Computed values

Compound, Symmetry, Case, Theory, Remark, Result
orthorhombic SnSr3O5, Imma, -, HSE06 hybrid DFT, -, calculated minimum direct band gap 4.45 eV
tetragonal Co2PmSi2, I4/mmm, -, r2SCAN meta-GGA, 4f moments left out, largest atomic magnetic moment 0.68 μ_B; magnetization 0.00 T; abs((N_↑ − N_↓)/(N_↑ + N_↓)) at EF 0.00 %; energy advantage of parallel spin alignment over the best alternative arrangement -12 meV per magnetic atom
Hf2GaAl, I41md, -, r2SCAN meta-GGA, -, "RMS Fermi velocity vF,rms 4.51 10⁵ m/s; Drude plasma frequency for E ∥ a 3.89 eV; unscreened plasma frequency along b 3.89 eV; ωp,c 2.43 eV"
PbMgTeO6, P42nm, "(100) surface, on: anion", r2SCAN meta-GGA, -, energy of adsorption Ead of H bound to an anion -2.00 eV
monoclinic AlInF6, P21/c, no spin, r2SCAN+rVV10, -, cell volume per atom 12 A^3/atom
trigonal Mo6HfS14Cl12, P-3m1, -, r2SCAN+D4, -, magnetic moment per atom 0.0 μ_B/atom
trigonal Hf2GeSeS4, P3m1, (01-18)-oriented surface, r2SCAN meta-GGA, may be polar, surface energy σ 0.4 J/m^2
hexagonal OsRe10C3N2, P-6m2, -, r2SCAN meta-GGA, -, ρ 18.86 g/cm³; energy above the convex hull of competing phases 16 meV atom⁻¹; E_coh 7.32 eV per atom; DOS at the Fermi level 0.30 per eV per atom